compound & symmetry & case & method & remark & result \\
\hline
2H-MoTe2 & - & fluorine at the tellurium position & HSE06 & - & transition level above valence band (+1/0) 0.52 eV; transition level below conduction band (+1/0) 0.68 eV \\
NaPrTe2 & Fd-3m & N on Te's site & HSE06 & further charges may be stable; 4f levels left out & transition level above valence band (+1/-1) 0.08 eV; transition level below conduction band (+1/-1) 1.55 eV \\
hexagonal La3ZnAlS7 & P6_3, no. 173 & lanthanum-on-zinc antisite & r2SCAN with HSE06 band edges & - & emission width at 300 K (hole capture at charge 0) 0.49 eV \\
trigonal BaPdTeO6 & P312, no. 149 & potassium at the barium position & DD-RSH-CAM & further charges may be stable & transition level above valence band (0/-1) 1.43 eV; transition level below conduction band (0/-1) 3.49 eV \\
BiRhS & P213 & (110) surface, ending in S over Rh & r2SCAN & - & tensile surface stress averaged over directions 0.8 N/m \\
tetragonal Ag2ZnSiTe4 & I-4, no. 82 & aluminum at the silicon position, at the chemical potential limit most favorable to the defect & r2SCAN+rVV10 with HSE06 band edges & - & formation energy with Fermi level in mid gap -0.01 eV \\
orthorhombic Nb3GaC & Cmcm, no. 63 & dilute Sr impurity & r2SCAN & it replaces Nb & heat of solution at saturation 3.98 eV; change of volume 13.1 Å³ per solute atom \\
rhombohedral BiZnO3 & R3, no. 146 & (01-12) facet, O-terminated, with O and BiZn beneath and, on the other side, terminated by 2 O, with Bi beneath & r2SCAN & - & mean surface energy 0.49 J/m²; mean tensile surface stress averaged over directions 1.4 N/m \\